{"compound": "crystal of SnSe grown at anion share 1 and a temperature of 330 °C, with sodium doping of 10^18.35 per cm³", "method": "HSE (33% exact exchange) defect energies in mass action", "log10 of the hole concentration in cm⁻³": 18.43, "log10 of the compensating charge density in cm⁻³": 12.28, "log₁₀ of the solubility C_sol in cm⁻³": 18.92, "supersaturation in energy terms [eV]": -0.127}
{"compound": "crystal of ZnTe grown at anion share 0.4 and a temperature of 1000 °C, with phosphorus doping of 10^19.3 per cm³", "method": "Our DFT code (r²SCAN)", "log10 of the hole concentration in cm⁻³": 19.30, "EA − EV [eV]": 0.0447, "log10 of the compensating charge density in cm⁻³": 13.31, "supersaturation in energy terms [eV]": -0.524}
{"compound": "CuI:Li (20% CuBr, [Li] = 10^15 cm⁻³, growth temperature 350 °C, anion share 0.72)", "method": "VASP (PBEsol with hybrid band edges)", "log10 of the hole concentration in cm⁻³": 18.80, "EA − EV [eV]": 0.167}
{"compound": "crystal of ZnTe grown at anion share 0.31 and a temperature of 1000 °C, with lithium doping of 10^17.62 per cm³", "method": "VASP (PBEsol)", "log10 of the hole concentration in cm⁻³": 18.63, "log₁₀ of the solubility C_sol in cm⁻³": 21.09, "supersaturation in energy terms [eV]": -0.934}
{"compound": "GaP doped to 10^19.3 cm⁻³ with zinc, grown at 720 °C in 10^−1 bar of hydrogen with the anion chemical potential a fraction 0.5 of the way from the anion-poor to the anion-rich limit, and subsequently annealed at 550 °C", "method": "VASP (PBEsol with hybrid band edges)", "log10 of the hole concentration in cm⁻³": 18.82, "EA − EV [eV]": 0.0451, "log₁₀ of the solubility C_sol in cm⁻³": 19.31, "supersaturation in energy terms [eV]": -0.00195}
{"compound": "4H polytype of SiC containing 10^20.7 Al dopant atoms/cm³ after 1700 °C growth in a 10^−3 bar hydrogen ambient with anion share 1 followed by annealing at 1250 °C", "method": "VASP (PBEsol)", "remark": "hydrogen from H2 or its compound with the anion, whichever gives it the lower chemical potential", "log10 of the hole concentration in cm⁻³": 20.70, "EA − EV [eV]": 0.160, "supersaturation in energy terms [eV]": 0.399}
{"compound": "crystal of GaAs grown at anion share 0.6 and a temperature of 900 °C, with beryllium doping of 10^20.18 per cm³", "method": "HSE (33% exact exchange) defect energies in mass action", "log10 of the hole concentration in cm⁻³": 20.16, "supersaturation in energy terms [eV]": 0.0294}
{"compound": "crystal of AlSb grown at anion share 1 and a temperature of 900 °C, with germanium doping of 10^19.3 per cm³", "method": "VASP (PBEsol with hybrid band edges)", "log10 of the hole concentration in cm⁻³": 18.47, "log₁₀ of the solubility C_sol in cm⁻³": 20.16, "supersaturation in energy terms [eV]": -0.203}